First-principles data

## Sr2SbSnP (P21/m)
r2SCAN meta-GGA results
effective mass of electrons: 0.20 m0

## ordered Sn0.8Ge0.2Te (I4)
DFT (PBEsol) results
remark: doubtful: the gap is so narrow that the bands may be inverted
effective mass of electrons: 0.12 m0

## Sr2SiF8 (C2/m)
r2SCAN meta-GGA results
effective mass of electrons: 0.57 m0

## CaMgSi2P4 (I-4)
TASK results
remark: doubtful
effective mass of electrons: 0.75 m0

## CaSn3GeO9 (C2)
DFT (PBEsol) results
effective mass of electrons: 0.30 m0

## TiGe2O6 (C222)
DFT-LDA results
effective mass of electrons: 1.68 m0

## K2AuI5 (C2/m)
vdW-DF-cx results
effective mass of electrons: 0.13 m0

## In6TeSe2S12 (I4/m)
LMBJ results
effective mass of electrons: 0.40 m0

## ReMoVSe5Te (Cm)
r2SCAN+D3(BJ) results
remark: doubtful
effective mass of electrons: 2.16 m0

## TeO3 (C2/m), sheet, 3 layers
r2SCAN+D3(BJ) results
effective mass of electrons: 0.43 m0

## W2OsTe4 (P-1)
DFT (PBEsol) results
remark: doubtful: the gap is so narrow that the bands may be inverted
effective mass of electrons: 0.62 m0

## PbGe2Br6 (C2/m), freestanding sheet, 1-layer-thick film
rVV10 results
effective mass of electrons: 0.30 m0

## SnTeS4 (Pmn21), freestanding sheet, 1-layer-thick film
HISS results
remark: doubtful
effective mass of electrons: 0.41 m0

## In3GaAs2SbP (C2)
r2SCAN meta-GGA results
remark: doubtful: the gap is so narrow that the bands may be inverted
effective mass of electrons: 0.02 m0

## Ge3As2P (C2/m)
DFT-LDA results
remark: doubtful
effective mass of electrons: 0.14 m0

## B3AlNAs3 (Amm2)
MGGAC results
effective mass of electrons: 0.32 m0